{"compound": "third transition state in the aqueous cleavage of the Sn-N bond of Sn(OH)3-NHSn(OH)3 (a cluster model of the oxidised surface of a nitride of Sn) by HF2⁻", "system": "3 further explicit waters, etchant at 1 mol/L, a path on which the metal first binds the new group; at this point: Sn-N breaks", "method": "B3LYP-D4/C-PCM", "tin–nitrogen separation along the bond to the leaving group [Å]": 3.139, "magnitude of the imaginary vibrational frequency [cm^-1]": 124}
{"compound": "homogeneous gas-phase ligand metathesis Sn(CH3)4 + SiH3N(CH3)2 → Sn(N(CH3)2)(CH3)3 + SiH3CH3", "method": "ωB97X-D3(BJ)", "newly formed Sn–N bond distance in product 1 [Å]": 2.03, "Mayer bond index for the Sn-N bond formed in the first product": 0.82, "q_Hirshfeld(Sn) in product 1 [e]": 0.56, "distance between the newly bonded Si and C atoms in the second product [Å]": 1.87, "Mayer bond order of the second product's new silicon–carbon bond": 1.10, "Hirshfeld atomic charge of Si in the second reaction product [e]": 0.31}